Simulation summary

PBE0-D3(BJ) run on gas-phase reaction Fe(CO)4(NH3) → Fe(CO)3(NH3) + CO finished: Fe-C distance to the leaving ligand in the reactant = 1.786 Å, total Wiberg-Mayer bond order to the leaving ligand = 0.82, relaxed force constant of the bond that breaks = 279 N/m, Bader charge on the leaving ligand in the reactant = -0.26 e, electronic dissociation energy to unrelaxed fragments = 222 kJ/mol
PBE0-D3(BJ) run on the gas-phase reaction Fe(C2Me2)(CO)4 → Fe(CO)4 + butyne, C2Me2: 2-butyne, butyne: 2-butyne finished: Fe-C distance to the leaving ligand in the reactant = 2.084 Å, total Wiberg-Mayer bond order to the leaving ligand = 0.71, Bader charge on the leaving ligand in the reactant = -0.10 e, electronic dissociation energy to unrelaxed fragments = 212 kJ/mol
PBE0-D3(BJ) run on gas-phase reaction Fe(vtms)(CO)4 → Fe(vtms)(CO)3 + CO, vtms: vinyltrimethylsilane finished: Fe-C distance to the leaving ligand in the reactant = 1.794 Å, total Wiberg-Mayer bond order to the leaving ligand = 0.75, relaxed force constant of the bond that breaks = 272 N/m, Bader charge on the leaving ligand in the reactant = -0.12 e, electronic dissociation energy to unrelaxed fragments = 187 kJ/mol
PBE0-D3(BJ) run on gas-phase reaction FeCpMe(CO)2 → FeCp(CO)2 + Me finished: Fe-C distance to the leaving ligand in the reactant = 2.028 Å, total Wiberg-Mayer bond order to the leaving ligand = 0.66, relaxed force constant of the bond that breaks = 183 N/m, Bader charge on the leaving ligand in the reactant = -0.25 e, electronic dissociation energy to unrelaxed fragments = 227 kJ/mol